DFT results

Cp ligand loss from Al(CH3CH(CH2)CH3)(Cp)* to give Al(CH3CH(CH2)CH3)* and adsorbed Cp on Al/Rh-terminated RhAl(110) by harmonic transition-state theory on RPBE//rev-vdW-DF2 (remark: an adsorbate's ring lies on the surface, and has nearly left its metal) => log10 k_fwd (s⁻¹) at 200 °C 11.7, log10 k_fwd (s⁻¹) at 300 °C 12.0, log10 k_fwd (s⁻¹) at 400 °C 12.3